First-principles data

stishovite (SiO₂) (P4₂/mnm, tetragonal), (100) surface plane, film thickness 4.2 Å by RPBE+D3 → electron affinity 4.06 eV [observed: SiO2 (amorphous): electron affinity 0.9 eV (300 K, approximate)]
CuNi (110) (C2/m, monoclinic), film thickness 9.6 Å by GGA-PBE → γ_surf 2.01 J/m²
NaZnSb (P4/nmm), (100) surface, 11.0 Å film by WC (remark: doubtful: the gap is so narrow that the bands may be crossed or inverted) → calculated Eg (direct) 0.075 eV
MgCdZnO3 (P21/m), neutral F interstitial, 24-atom cell by mBJ (remark: doubtful: the cell, or its vacuum, may be too small for this result) → total magnetic moment per cell 1 μB, largest atomic spin magnetic moment 0.474 μB